Calculated properties

C6H6S6 [P21/c] | r²SCAN with spin–orbit coupling | spin-splitting energy ΔE (VB) 0.00 meV | valence-band linear Rashba/Dresselhaus spin-splitting coefficient 0.00 eV Å | conduction-electron spin splitting 0.00 meV | spin-splitting parameter α of the conduction band 0.00 eV Å
CuGe2O6Zn [C2/c] | HSE06 hybrid DFT | calculated direct band gap 3.92 eV
Zr4PdAu intermetallic [P4/mmm] | r2SCAN meta-GGA | modulus of rigidity 47.3 GPa | modulus of elasticity in tension 126 GPa | Poisson ratio (ν) 0.34 | ρ 8.98 g/cm³ | bulk modulus of elasticity 128 GPa | A^U 1.2
TlCrP2O7 [P21/c] | r²SCAN+U | 3p orbital population per P atom (occupied states) 1.1 | occupied P 3p band center relative to the valence band maximum -5.89 eV | 2p orbital population per O atom (occupied states) 5.0 | occupied O 2p band center relative to the valence band maximum -3.54 eV